Be3Si3B2N8 [No. 7], interstitial F (F_i) by the study of a defect (r2SCAN, against HSE06's band edges) -> energy of formation of the defect with the Fermi energy at the gap centre, in the growth limit that favours it 5.87 eV, formation energy of interstitial F at mid-gap, referenced to elemental F 1.57 eV
Cs3Ga7Ge6As4 [No. 216] by r2SCAN+rVV10 -> D_calc 5.60 g/cm3, energy above the lowest-energy combination of other phases -13 meV/atom, cohesion energy 3.34 eV/atom